Relaxed structures from a DFT study of one H2O molecule in amorphous MgSiO3

They can include metastable forms, forms that only their symmetry keeps from distorting, and reference structures, such as a clean host or a free molecule. Many lattices were held, and may come from another functional. Learned potentials proposed many of the starting structures, and made any amorphous part.

A cell of the film with one added H2O (2 H, 22 Mg, 67 O and 22 Si atoms), relaxed in r2SCAN+rVV10:
113
Lattice="11.1061 0.2487 0.2754 0.2443 10.8023 -0.1162 0.2695 -0.1148 10.902" pbc="T T T"
Si 4.96 7.295 0.242
O 7.799 10.404 0.194
O 10.288 9.779 0.287
H 0.798 3.954 0.384
O 5.737 8.68 0.438
O 4.834 2.965 0.506
O 10.087 6.737 0.514
Si 3.834 1.69 0.721
O 5.786 5.995 0.653
Mg 8.675 8.482 0.69
O 4.641 0.336 0.808
O 9.286 1.58 0.88
O 9.196 4.235 0.926
O 1.383 6.707 0.959
O 0.8 3.449 1.219
Mg 3.824 9.561 1.246
Mg 7.669 2.841 1.31
O 3.742 7.476 1.325
H 1.665 3.677 1.632
Si 9.423 5.668 1.578
O 8.037 6.515 1.704
Mg 6.494 10.537 1.681
O 3.173 4.875 1.78
Si 2.662 6.357 1.915
Si 6.586 5.851 2.064
O 3.154 2.126 2.164
Mg 10.429 2.526 2.17
O 6.566 4.304 2.398
O 2.602 10.449 2.429
O 6.782 1.486 2.491
Mg 4.563 3.746 2.481
O 7.718 9.081 2.606
O 10.1 5.576 3.024
O 5.183 9.48 3.066
Si 2.181 1.134 3.151
O 6.057 6.876 3.245
O 0.658 1.68 3.264
O 2.379 6.738 3.446
Si 6.429 8.518 3.454
O 8.982 2.388 3.655
Si 7.499 1.784 3.89
O 10.067 7.945 4.229
Mg 3.541 9.923 4.266
O 4.498 4.299 4.411
Si 9.796 6.365 4.446
Mg 0.992 7.717 4.373
Mg 8.865 9.467 4.508
O 2.974 1.104 4.572
O 6.54 2.699 4.817
O 7.578 0.433 4.853
O 1.661 9.499 4.88
Mg 3.025 5.494 4.953
O 6.961 8.477 4.99
Mg 10.389 1.898 5.059
O 8.483 5.795 5.152
O 10.298 10.692 5.236
O 11.164 6.029 5.302
Si 5.465 3.663 5.519
O 1.863 3.909 5.472
Mg 6.691 6.518 5.532
O 4.309 8.927 5.761
Si 0.569 10.218 5.816
Si 0.407 4.44 5.874
O 2.037 7.087 6.003
Mg 2.391 2.101 6.109
O 10.3 3.658 6.063
O 0.624 1.004 6.379
O 6.385 4.673 6.393
O 4.436 6.429 6.39
Si 7.518 0.68 6.523
Si 3.462 7.748 6.457
O 4.505 2.8 6.583
Mg 8.386 4.136 6.578
O 5.841 0.595 6.735
Mg 6.162 9.163 6.73
O 8.303 2.008 6.941
O 8.059 10.027 7.047
O 0.587 5.026 7.44
O 6.936 7.211 7.447
Mg 0.585 7.271 7.419
O 11.404 9.564 7.428
O 9.695 7.516 7.525
Si 4.866 1.55 7.594
O 3.359 0.933 7.829
O 3.066 8.284 7.945
Mg 5.519 5.809 7.968
Mg 9.56 9.42 8.108
Si 8.364 6.957 8.262
Mg 10.577 1.463 8.365
O 1.934 2.886 8.367
O 8.463 5.333 8.451
O 5.377 9.455 8.587
Si 0.727 3.954 8.665
Si 2.31 1.398 9.037
O 5.54 1.864 9.005
O 10.525 3.301 9.106
Si 4.074 8.671 9.139
O 1.037 0.473 9.178
O 5.291 4.451 9.22
O 9.384 0.282 9.305
O 0.888 7.481 9.382
O 4.67 7.145 9.606
O 8.277 7.985 9.58
Mg 6.888 9.439 9.803
Si 5.856 3.194 9.95
Mg 8.928 4.075 9.853
Mg 1.189 9.433 9.851
O 1.052 4.877 9.962
O 3.179 9.304 10.313
O 7.4 3.098 10.366
O 3.004 1.63 10.451
Si 0.785 6.402 10.536
Si 9.322 0.121 10.926

A cell of the film with one added H2O (2 H, 22 Mg, 67 O and 22 Si atoms), relaxed in r2SCAN+rVV10:
113
Lattice="11.1061 0.2487 0.2754 0.2443 10.8023 -0.1162 0.2695 -0.1148 10.902" pbc="T T T"
O 7.795 10.309 0.121
Si 4.938 7.305 0.301
O 5.813 8.639 0.389
O 1.868 6.227 0.508
O 4.75 3.056 0.573
Mg 8.692 8.329 0.648
O 10.323 6.689 0.691
O 9.239 1.48 0.812
Si 3.778 1.751 0.778
O 5.656 5.952 0.77
O 4.559 0.375 0.862
O 9.426 4.07 1.06
Mg 3.624 9.633 1.106
Mg 7.628 2.736 1.416
O 3.745 7.627 1.371
O 8.089 6.307 1.504
Si 9.556 5.57 1.63
H 10.623 9.961 1.611
Mg 6.448 10.394 1.606
Si 2.515 6.639 1.939
Si 6.638 5.765 2.054
O 3.112 2.234 2.215
Mg 10.291 2.308 2.214
O 6.569 4.223 2.427
O 2.557 10.505 2.437
O 7.771 8.939 2.47
O 6.806 1.297 2.55
Mg 4.482 3.877 2.581
O 10.475 10.117 2.602
O 3.176 5.378 2.698
H 9.526 9.889 2.711
O 1.568 7.519 2.802
O 10.106 5.519 3.118
O 5.298 9.424 3.1
Si 2.182 1.194 3.183
O 0.644 1.727 3.221
O 6.226 6.794 3.262
Si 6.554 8.452 3.443
Mg 0.475 8.778 3.622
O 8.976 2.192 3.709
Si 7.499 1.573 3.964
Mg 3.607 9.888 4.232
O 9.939 7.898 4.326
Si 9.868 6.314 4.547
O 2.978 1.086 4.589
O 4.579 4.165 4.554
Mg 2.941 5.282 4.694
O 6.572 2.493 4.921
O 7.654 0.26 4.971
O 7.029 8.376 5.005
O 1.784 9.466 4.977
Mg 10.426 1.737 5.09
Mg 8.855 9.208 5.204
O 8.562 5.696 5.26
O 1.879 3.727 5.382
O 11.229 5.924 5.358
O 10.449 10.441 5.384
Mg 6.729 6.382 5.549
Si 5.54 3.506 5.636
O 4.375 8.915 5.727
Si 0.447 4.283 5.821
O 2.332 6.827 5.811
O 10.337 3.503 6.029
Si 0.737 10.105 5.99
Mg 2.469 2.029 6.194
Si 3.631 7.618 6.341
O 0.684 0.915 6.437
O 4.814 6.503 6.402
O 6.497 4.492 6.495
Si 7.599 0.559 6.632
Mg 8.498 4.066 6.627
O 4.556 2.655 6.698
Mg 6.16 9.005 6.711
O 5.964 0.513 6.945
O 8.498 1.821 7.019
O 8.172 9.848 7.054
Mg 0.737 7.028 7.158
O 0.484 9.201 7.343
O 0.649 4.851 7.385
O 9.802 7.431 7.41
O 7.094 7.112 7.492
Si 4.92 1.449 7.757
O 3.129 8.108 7.843
O 3.426 0.804 7.987
Mg 5.658 5.763 8.009
Mg 10.458 1.394 8.249
Si 8.531 6.84 8.236
Mg 9.68 9.236 8.222
O 1.94 2.756 8.325
O 8.634 5.241 8.521
Si 0.684 3.776 8.61
O 5.421 9.312 8.55
O 10.465 3.146 8.994
Si 2.283 1.31 9.095
Si 4.087 8.547 9.063
O 9.328 0.197 9.214
O 0.987 0.42 9.183
O 5.568 1.831 9.166
O 0.889 7.235 9.242
O 5.333 4.432 9.252
Mg 1.194 9.252 9.425
O 8.486 7.903 9.543
O 4.675 7.079 9.658
Mg 6.974 9.249 9.707
O 0.832 4.621 9.945
Si 5.868 3.21 10.045
Mg 9.031 3.965 9.964
O 3.14 9.26 10.155
Si 0.89 6.171 10.425
O 2.899 1.645 10.542
O 7.405 3.143 10.508
Si 9.533 10.847 10.704
O 10.584 9.587 11.005

A cell of the film with one added H2O (2 H, 22 Mg, 67 O and 22 Si atoms), relaxed in r2SCAN+rVV10:
113
Lattice="11.1061 0.2487 0.2754 0.2443 10.8023 -0.1162 0.2695 -0.1148 10.902" pbc="T T T"
Si 5.166 7.418 0.097
O 6.211 8.611 0.206
O 10.118 9.753 0.219
O 4.775 3.049 0.546
O 5.757 5.999 0.573
O 2.026 6.623 0.595
Mg 8.335 8.601 0.597
O 4.406 0.379 0.837
Si 3.711 1.808 0.777
O 9.199 1.588 0.856
O 9.347 4.163 1.007
O 10.591 6.597 0.987
Mg 3.33 9.686 1.085
O 4.051 7.808 1.183
Mg 7.547 2.789 1.325
O 8.112 6.493 1.397
Mg 6.333 10.558 1.581
Si 9.473 5.62 1.656
Si 6.645 5.898 1.932
Si 2.874 6.92 1.982
H 0.423 6.259 2.129
O 3.086 2.415 2.196
Mg 10.212 2.492 2.212
O 6.618 4.364 2.345
O 2.351 10.803 2.257
Mg 4.569 3.95 2.519
O 6.693 1.456 2.572
O 7.728 9.163 2.577
O 3.541 5.648 2.724
O 1.063 6.091 2.857
O 2.402 8.178 2.873
O 5.194 9.542 3.031
Si 2.08 1.403 3.141
H 0.979 5.152 3.084
O 6.214 6.932 3.126
O 0.571 2.032 3.232
O 9.756 5.429 3.22
Si 6.432 8.584 3.412
O 8.949 2.211 3.722
Si 7.446 1.669 3.971
Mg 3.313 9.832 4.023
Mg 0.969 7.819 4.162
O 9.99 7.893 4.221
O 2.829 1.141 4.547
O 4.584 4.09 4.48
Mg 8.834 9.431 4.489
Si 9.677 6.354 4.604
Mg 3.183 5.366 4.802
O 7.539 0.341 4.971
O 6.648 2.64 4.981
O 6.939 8.483 4.966
O 1.552 9.523 4.965
Mg 10.351 1.878 5.144
O 1.843 3.913 5.395
O 8.395 5.798 5.359
O 11.055 6.002 5.412
O 10.184 10.593 5.506
Si 5.505 3.551 5.648
Mg 6.6 6.511 5.554
O 2.151 6.986 5.616
O 4.238 8.974 5.625
Si 0.406 4.417 5.906
Si 0.534 10.188 5.98
Mg 2.374 2.104 6.152
O 10.3 3.62 6.156
O 4.556 6.442 6.209
Si 3.49 7.698 6.235
O 0.573 0.995 6.432
O 6.365 4.601 6.524
Si 7.505 0.644 6.645
Mg 6.041 9.218 6.62
O 4.46 2.747 6.68
Mg 8.375 4.142 6.674
O 5.817 0.625 6.794
O 8.365 1.938 7.05
O 9.71 7.518 7.333
O 7.895 10.018 7.301
Mg 0.61 7.172 7.361
O 0.399 9.271 7.354
O 0.663 5.018 7.456
O 6.926 7.206 7.455
Si 4.822 1.508 7.703
O 3.04 8.042 7.778
O 3.331 0.874 7.95
Mg 5.502 5.829 7.968
Mg 9.567 9.378 8.101
Si 8.412 6.983 8.164
Mg 10.444 1.573 8.324
O 1.897 2.84 8.284
O 8.522 5.38 8.488
O 5.252 9.469 8.474
Si 0.746 3.934 8.69
Si 3.973 8.622 8.986
Si 2.231 1.402 9.083
O 5.524 1.858 9.098
O 10.495 3.356 9.114
O 9.379 0.295 9.25
O 0.926 0.536 9.218
O 5.198 4.457 9.205
O 0.798 7.335 9.375
O 8.451 8.088 9.416
Mg 6.982 9.554 9.447
O 4.721 7.201 9.528
Mg 0.96 9.392 9.575
Mg 8.941 4.126 9.922
Si 5.807 3.247 9.974
O 1.141 4.752 10.005
O 2.996 9.282 10.082
O 7.356 3.212 10.404
O 2.865 1.779 10.51
Si 1.036 6.284 10.547
Si 9.234 0.15 10.863
O 7.915 10.489 10.956

A cell of the film (22 Mg, 66 O and 22 Si atoms), relaxed in r2SCAN+rVV10:
110
Lattice="11.1061 0.2487 0.2754 0.2443 10.8023 -0.1162 0.2695 -0.1148 10.902" pbc="T T T"
Si 4.927 7.324 0.118
O 7.715 10.421 0.089
O 5.694 8.714 0.275
O 4.726 3.122 0.524
O 10.116 6.639 0.474
O 5.66 6.004 0.645
Mg 8.629 8.464 0.616
Si 3.772 1.803 0.75
O 4.586 0.449 0.809
O 9.205 1.525 0.861
O 9.336 4.107 1.058
O 1.378 6.513 1.072
O 3.664 7.566 1.098
Mg 3.719 9.65 1.064
Mg 7.582 2.791 1.351
O 7.999 6.37 1.529
Si 9.443 5.621 1.575
Mg 6.435 10.493 1.604
Si 6.54 5.811 2.002
Si 2.624 6.769 2.083
O 3.113 2.292 2.189
Mg 10.264 2.444 2.184
O 2.548 10.592 2.285
O 6.49 4.271 2.371
O 7.658 8.965 2.396
O 6.786 1.395 2.544
Mg 4.441 3.875 2.555
O 3.196 5.419 2.733
O 10.076 5.649 3.033
O 5.172 9.428 2.969
Si 2.152 1.228 3.117
O 0.62 1.8 3.171
O 6.089 6.825 3.215
O 2.317 7.861 3.186
Si 6.44 8.488 3.358
O 8.994 2.278 3.71
Si 7.513 1.668 3.939
Mg 3.365 9.73 4.048
Mg 0.91 7.862 4.437
O 10.03 7.949 4.362
O 2.885 1.067 4.546
O 4.576 4.117 4.499
Si 9.804 6.354 4.496
Mg 3.105 5.335 4.82
O 7.617 0.348 4.93
O 6.641 2.599 4.928
O 6.985 8.448 4.902
Mg 8.861 9.374 4.966
Mg 10.437 1.867 5.104
O 1.675 9.529 5.114
O 8.502 5.749 5.192
O 11.209 5.972 5.262
O 1.899 3.851 5.466
Mg 6.664 6.453 5.465
O 10.329 10.661 5.49
Si 5.539 3.541 5.613
O 4.327 8.903 5.612
O 2.129 6.96 5.8
Si 0.461 4.413 5.882
Mg 2.452 2.062 6.141
O 10.34 3.636 6.101
Si 0.619 10.243 6.055
O 4.559 6.414 6.253
Si 3.521 7.687 6.276
O 6.436 4.597 6.449
O 0.655 1.044 6.493
Si 7.595 0.642 6.599
Mg 8.435 4.127 6.614
Mg 6.14 9.139 6.605
O 4.547 2.702 6.665
O 5.938 0.574 6.887
O 8.419 1.947 7.024
O 8.13 9.919 6.999
O 0.661 5.022 7.444
O 7.003 7.182 7.369
O 0.402 9.314 7.413
Mg 0.729 7.197 7.465
O 9.79 7.497 7.489
Si 4.894 1.489 7.719
O 3.06 8.165 7.778
Mg 5.557 5.816 7.913
O 3.384 0.876 7.951
Si 8.425 6.942 8.191
Mg 9.594 9.37 8.214
Mg 10.458 1.579 8.341
O 1.96 2.872 8.334
O 5.36 9.408 8.439
O 8.515 5.331 8.461
Si 0.783 3.953 8.695
Si 4.042 8.638 8.975
Si 2.269 1.408 9.078
O 5.546 1.873 9.126
O 10.536 3.363 9.13
O 9.284 0.349 9.231
O 0.951 0.553 9.217
O 5.279 4.478 9.177
O 1.002 7.386 9.444
O 4.666 7.129 9.473
O 8.316 8.004 9.489
Mg 1.118 9.419 9.608
Mg 6.878 9.42 9.659
Mg 8.96 4.109 9.919
Si 5.828 3.269 9.987
O 1.157 4.796 10.009
O 3.145 9.347 10.1
O 7.369 3.219 10.444
O 2.897 1.711 10.52
Si 0.859 6.294 10.588
Si 9.243 0.113 10.838
O 10.474 9.623 10.986

A cell of the film with one added H2O (2 H, 22 Mg, 67 O and 22 Si atoms), relaxed in r2SCAN+rVV10:
113
Lattice="10.9945 -0.0301 -0.0708 -0.03 10.5955 -0.1813 -0.0711 -0.1812 11.2351" pbc="T T T"
H 7.039 7.088 -0.054
O 2.834 8.179 -0.081
Mg 2.648 1.438 0.087
O 4.033 10.569 0.076
Si 1.166 4.544 0.209
O 4.278 3.895 0.412
Mg 6.864 1.433 0.512
Si 9.44 3.523 0.582
O 8.306 4.644 0.888
Si 3.477 9.316 0.916
O 10.349 9.501 0.952
O 10.888 4.074 1.084
O 9.052 2.04 1.205
O 8.151 7.242 1.232
O 2.112 5.432 1.264
O 6.966 10.304 1.35
Mg 4.205 5.775 1.515
O 6.088 5.665 1.744
O 4.768 8.674 1.718
O 3.171 2.047 1.893
Si 4.416 3.076 1.87
Si 7.676 5.869 1.871
Mg 8.602 9.005 1.931
O 5.897 2.406 2.018
O 2.396 9.864 2.01
Si 5.949 9.622 2.389
Mg 0.511 10.183 2.503
Si 9.529 1.549 2.802
Si 1.758 5.994 2.811
O 0.549 7.086 2.756
O 0.152 1.575 2.875
O 4.172 4.249 2.923
O 9.089 0.059 3.24
Mg 3.409 0.621 3.206
O 3.167 6.756 3.227
O 7.917 5.459 3.445
O 6.847 8.812 3.447
O 5.281 0.183 3.554
O 8.681 2.618 3.639
Mg 5.889 4.811 3.561
Mg 6.798 1.699 3.727
Mg 1.239 2.868 3.821
O 1.41 4.774 3.751
O 9.197 7.958 3.775
Si 10.755 7.637 4.006
O 0.433 9.214 4.29
O 5.467 6.401 4.548
Mg 7.314 7.169 4.506
O 2.535 1.622 4.588
Si 3.968 6.965 4.75
O 6.345 3.351 4.83
Mg 8.469 9.679 4.787
Mg 8.488 4.103 4.87
O 4.056 8.501 5.229
Mg 5.542 9.874 5.221
O 0.026 6.68 5.326
O 7.393 0.716 5.485
O 0.45 3.344 5.661
Mg 1.3 5.182 5.725
O 3.121 6.08 5.834
Si 0.226 9.763 5.911
O 10.91 0.754 5.952
Si 3.226 1.669 6.031
O 7.063 8.627 5.957
O 8.108 5.96 6.13
O 4.004 3.125 6.219
O 9.812 9.037 6.231
O 4.178 0.443 6.283
Si 5.61 3.316 6.27
O 8.66 2.991 6.538
Si 0.464 2.141 6.725
Mg 9.774 7.118 6.7
O 1.49 9.4 6.735
Si 7.744 1.667 6.774
O 5.732 4.816 6.892
Mg 3.373 9.354 6.955
O 2.064 1.837 7.19
O 6.272 2.239 7.262
Si 7.074 5.648 7.349
Mg 3.773 5.297 7.507
Si 6.631 8.543 7.506
O 1.856 4.676 7.841
O 5.356 9.447 7.782
O 10.539 5.794 7.923
O 6.295 6.979 7.888
O 8.366 0.818 8.001
O 10.908 2.496 8.123
Mg 9.499 3.928 8.182
O 7.841 4.911 8.532
O 7.898 8.877 8.497
Si 0.987 5.751 8.714
O 2.045 7.004 8.746
Mg 2.461 3.02 8.806
O 3.029 9.441 8.95
O 4.188 4.219 9.09
Si 8.056 10.402 9.063
Mg 4.76 -0.123 9.617
H 6.428 6.854 9.656
Si 2.101 8.368 9.664
O 3.886 1.792 9.781
Mg 10.684 1.718 9.86
O 0.509 8.689 9.915
O 9.525 -0.107 10.055
O 6.788 0.208 10.079
Si 4.738 3.153 10.164
O 9.361 3.18 10.211
Mg 7.296 4.54 10.322
O 0.68 5.389 10.272
O 6.301 2.901 10.425
O 6.438 6.381 10.509
O 1.609 3.041 10.665
Si 10.758 9.794 10.738
O 0.78 0.521 11.013

A cell of the film with one added H2O (2 H, 22 Mg, 67 O and 22 Si atoms), relaxed in r2SCAN+rVV10:
113
Lattice="10.9945 -0.0301 -0.0708 -0.03 10.5955 -0.1813 -0.0711 -0.1812 11.2351" pbc="T T T"
O 2.789 8.191 -0.052
Mg 2.564 1.462 0.084
O 3.988 0.001 0.245
Si 1.168 4.524 0.209
O 4.273 3.837 0.335
Mg 6.859 1.442 0.513
Si 9.466 3.455 0.542
O 8.382 4.617 0.859
Si 3.442 9.339 0.925
O 10.371 9.532 1.01
O 10.913 3.995 1.082
O 9.007 2.016 1.233
O 2.101 5.472 1.222
Mg 4.3 5.85 1.334
O 8.358 7.204 1.271
O 6.949 10.311 1.342
O 6.236 5.604 1.546
O 4.758 8.686 1.679
Si 4.399 3.1 1.824
O 3.144 2.083 1.894
Si 7.815 5.86 1.862
O 5.872 2.412 2.024
Mg 8.598 8.992 1.952
O 2.395 9.893 2.045
Si 5.946 9.609 2.379
Mg 0.52 10.18 2.56
Si 9.492 1.536 2.824
O 4.204 4.351 2.794
Si 1.781 6.025 2.774
O 0.553 7.111 2.794
O 0.115 1.548 2.893
Mg 3.427 0.667 3.206
O 3.172 6.806 3.184
O 9.018 0.059 3.274
O 6.845 8.758 3.397
Mg 5.929 4.788 3.479
O 7.913 5.439 3.46
O 5.288 0.16 3.57
Mg 6.801 1.678 3.747
O 8.669 2.611 3.685
Mg 1.196 2.901 3.748
O 1.427 4.798 3.711
O 9.179 7.95 3.845
Si 10.743 7.638 4.042
O 0.402 9.225 4.34
O 2.524 1.71 4.545
O 5.455 6.367 4.485
Mg 7.289 7.147 4.521
Si 3.96 6.947 4.704
O 6.318 3.338 4.831
Mg 8.434 9.661 4.814
Mg 8.482 4.088 4.939
O 4.04 8.469 5.242
Mg 5.487 9.877 5.26
O -0.005 6.689 5.372
O 7.398 0.706 5.55
O 0.35 3.376 5.586
Mg 1.247 5.192 5.676
O 3.093 6.041 5.757
O 7.004 8.596 5.942
Si 0.168 9.797 5.947
O 10.83 0.786 5.956
Si 3.177 1.711 6.003
O 4.094 0.456 6.235
O 3.994 3.152 6.244
Si 5.619 3.294 6.283
O 8.058 5.948 6.287
O 9.768 9.059 6.284
Si 0.389 2.199 6.677
O 8.574 3.027 6.655
Mg 9.716 7.127 6.741
Si 7.718 1.653 6.847
O 1.435 9.483 6.787
Mg 3.319 9.347 6.941
O 5.739 4.771 6.95
O 1.995 1.893 7.126
O 6.212 2.182 7.281
Mg 3.713 5.102 7.326
Si 7.001 5.673 7.509
Si 6.538 8.519 7.487
O 5.314 9.508 7.716
O 1.79 4.68 7.793
O 6.122 6.993 7.905
O 10.456 5.796 7.964
O 8.368 0.83 8.096
O 10.882 2.561 8.092
Mg 9.367 3.991 8.363
O 7.812 8.848 8.468
Si 0.922 5.73 8.707
Mg 2.296 2.995 8.802
O 7.678 5.041 8.82
O 1.977 6.979 8.78
O 3.025 9.365 8.948
O 4.11 4.196 9.063
Si 7.967 10.339 9.091
Mg 4.698 -0.136 9.599
Mg 10.448 1.516 9.639
O 3.83 1.74 9.677
Si 2.056 8.341 9.685
H 4.518 5.448 9.841
O 9.391 10.367 9.925
O 0.475 8.681 9.951
O 6.701 0.179 10.087
Si 4.694 3.059 10.091
H 5.174 6.903 10.081
O 9.396 3.046 10.195
O 0.618 5.319 10.252
O 6.267 2.917 10.371
O 5.036 6.04 10.502
Mg 6.89 4.778 10.65
O 1.706 3.064 10.693
Si 10.723 9.785 10.772
O 0.686 0.555 10.916

A cell of the film with one added H2O (2 H, 22 Mg, 67 O and 22 Si atoms), relaxed in r2SCAN+rVV10:
113
Lattice="10.9945 -0.0301 -0.0708 -0.03 10.5955 -0.1813 -0.0711 -0.1812 11.2351" pbc="T T T"
O 2.8 8.221 -0.102
Mg 2.636 1.503 0.083
Si 1.16 4.591 0.152
O 4.03 0.022 0.268
O 4.271 3.93 0.397
Mg 6.829 1.465 0.55
Si 9.466 3.539 0.613
O 8.325 4.672 0.85
Si 3.441 9.351 0.905
O 10.316 9.62 0.989
O 10.92 4.091 1.062
O 9.069 2.06 1.216
O 2.078 5.51 1.205
O 8.263 7.296 1.167
O 6.936 10.316 1.315
O 6.07 5.77 1.548
Mg 4.165 5.859 1.513
Si 7.661 5.969 1.739
O 4.728 8.697 1.697
O 3.131 2.122 1.898
Si 4.392 3.136 1.86
Mg 8.574 9.049 1.912
O 5.863 2.45 2.036
O 2.371 9.908 2.001
Si 5.918 9.643 2.356
Mg 0.513 10.235 2.522
O 0.489 7.148 2.695
Si 9.523 1.596 2.824
Si 1.691 6.049 2.764
O 0.146 1.603 2.919
O 4.163 4.335 2.887
Mg 3.407 0.67 3.169
O 3.1 6.802 3.197
O 9 0.135 3.253
O 7.84 5.538 3.34
O 6.788 8.843 3.441
O 5.263 0.216 3.518
Mg 5.905 4.876 3.456
O 8.685 2.708 3.608
Mg 6.817 1.73 3.723
O 1.343 4.828 3.702
O 9.143 8.033 3.74
Mg 1.288 2.912 3.804
Si 10.697 7.693 3.954
O 0.397 9.256 4.263
O 5.417 6.443 4.469
Mg 7.285 7.203 4.481
O 2.591 1.662 4.583
Si 3.912 6.981 4.717
O 6.351 3.416 4.765
Mg 8.454 4.217 4.788
Mg 8.424 9.707 4.789
Mg 5.481 9.844 5.138
O 3.981 8.518 5.205
O -0.023 6.742 5.26
O 7.416 0.766 5.488
O 0.562 3.354 5.658
Mg 1.214 5.251 5.722
O 3.095 6.079 5.813
Si 0.193 9.776 5.89
O -0.041 0.808 6.01
Si 3.288 1.696 6.023
O 6.949 8.668 5.958
O 8.135 6.004 6.088
O 4.052 3.162 6.22
Si 5.656 3.389 6.219
O 9.763 9.084 6.204
O 4.222 0.455 6.281
O 8.705 3.056 6.42
Si 7.788 1.754 6.73
Si 0.546 2.146 6.706
O 1.435 9.353 6.722
O 5.789 4.895 6.824
Mg 9.844 7.14 6.766
Mg 3.32 9.375 6.955
O 2.13 1.821 7.195
O 6.326 2.337 7.226
Si 7.133 5.701 7.34
Mg 3.876 5.254 7.437
Si 6.529 8.568 7.515
O 10.817 5.559 7.567
O 2.085 4.644 7.939
O 5.2 9.362 7.851
O 8.402 1.012 8.037
Mg 9.604 3.979 7.956
O 6.406 7.004 7.959
O -0.049 2.546 8.152
O 7.764 9.114 8.441
O 7.912 4.877 8.461
Si 1.083 5.687 8.644
O 1.937 7.079 8.734
Mg 2.58 2.992 8.811
O 9.455 7.337 8.773
H 8.766 8.035 8.878
O 2.898 9.555 8.967
O 4.384 4.258 9.075
Si 8.025 -0.007 9.243
H 10.219 7.651 9.301
Mg 4.706 -0.099 9.628
Si 2.034 8.426 9.664
O 3.935 1.837 9.795
Mg 10.669 1.771 9.803
O 0.445 8.753 9.992
O 9.468 -0.043 10.066
O 6.717 0.339 10.069
Si 4.809 3.194 10.185
O 9.354 3.186 10.229
Mg 7.586 4.27 10.195
O 0.604 5.388 10.182
O 6.346 2.9 10.508
O 1.645 3.096 10.629
Si 10.707 9.909 10.778
O 0.747 0.612 11.005

A cell of the film with one added H2O (2 H, 22 Mg, 67 O and 22 Si atoms), relaxed in r2SCAN+rVV10:
113
Lattice="10.9945 -0.0301 -0.0708 -0.03 10.5955 -0.1813 -0.0711 -0.1812 11.2351" pbc="T T T"
Mg 2.546 1.381 0.043
O 3.378 7.826 0.047
O 3.899 10.458 0.037
Si 1.105 4.538 0.208
O 4.227 3.901 0.333
Mg 6.798 1.477 0.537
Si 9.407 3.514 0.614
O 10.313 9.576 0.772
O 8.259 4.645 0.859
Si 3.538 9.221 0.996
O 10.851 4.047 1.106
O 8.994 2.046 1.228
O 2.032 5.483 1.222
O 8.269 7.279 1.249
Mg 4.126 5.91 1.298
O 6.036 5.784 1.504
O 6.955 10.466 1.478
Mg 8.594 9.104 1.73
O 3.146 2.029 1.85
Si 4.336 3.127 1.808
Si 7.625 5.947 1.757
O 4.828 8.777 1.887
O 5.83 2.489 2.014
O 2.38 9.762 2.019
Mg 0.44 10.114 2.409
Si 5.98 9.727 2.524
Si 9.52 1.503 2.792
O 0.144 1.57 2.807
O 4.085 4.357 2.792
Si 1.735 6.013 2.79
O 0.507 7.096 2.758
O 9.218 -0.033 3.217
Mg 3.367 0.601 3.186
O 3.103 6.82 3.224
O 7.777 5.463 3.344
Mg 5.808 4.882 3.415
O 6.921 8.884 3.491
O 5.26 0.261 3.675
Mg 6.718 1.755 3.724
O 8.639 2.529 3.664
O 1.4 4.78 3.72
Mg 1.191 2.875 3.768
O 9.192 7.873 3.937
Si 10.762 7.613 4.038
O 0.456 9.199 4.333
O 5.416 6.44 4.477
Mg 7.278 7.169 4.471
O 2.469 1.615 4.554
Si 3.924 6.997 4.732
Mg 8.418 9.65 4.748
O 6.273 3.437 4.777
Mg 8.341 4.098 4.802
O 4.008 8.525 5.256
O 0.098 6.691 5.367
Mg 5.504 9.948 5.397
O 7.357 0.711 5.516
O 0.372 3.365 5.601
Mg 1.306 5.161 5.699
O 3.098 6.104 5.835
O 10.875 0.771 5.927
Si 0.176 9.79 5.894
Si 3.14 1.7 6.006
O 7.086 8.578 5.962
O 3.925 3.154 6.127
O 8.029 5.92 6.131
Si 5.522 3.386 6.212
O 4.025 0.448 6.339
O 9.774 9.073 6.268
O 8.566 3.024 6.51
Mg 9.683 7.082 6.582
Si 0.386 2.187 6.687
Si 7.656 1.702 6.783
O 5.639 4.864 6.889
O 1.345 9.44 6.917
Mg 3.305 9.317 6.969
O 1.974 1.891 7.16
O 6.166 2.286 7.193
Si 6.977 5.693 7.368
Mg 3.678 5.34 7.543
Si 6.632 8.56 7.505
O 5.418 9.581 7.653
O 1.753 4.655 7.814
O 10.474 5.848 7.901
O 6.239 7.028 7.919
O 8.229 0.93 8.092
O 10.791 2.546 8.07
Mg 9.441 4.025 8.058
H 0.524 9.185 8.17
H 9.922 9.191 8.209
O 7.885 8.957 8.492
O 7.757 4.955 8.555
Si 0.897 5.711 8.727
Mg 2.351 2.994 8.818
O 10.711 9.009 8.765
O 2.071 6.849 8.902
O 3.243 9.092 8.948
O 4.111 4.158 9.03
Si 7.956 -0.133 9.319
Mg 4.689 10.42 9.43
Mg 10.402 1.642 9.725
O 3.808 1.729 9.756
Si 2.431 8.106 9.903
Si 4.657 3.099 10.11
O 9.342 -0.013 10.162
O 6.634 0.17 10.151
O 9.244 3.181 10.228
Mg 7.44 4.242 10.255
O 0.497 5.311 10.252
O 6.218 2.822 10.374
Si 10.848 9.698 10.518
O 0.739 0.53 10.626
O 1.623 3.068 10.697
O 1.126 8.629 10.66
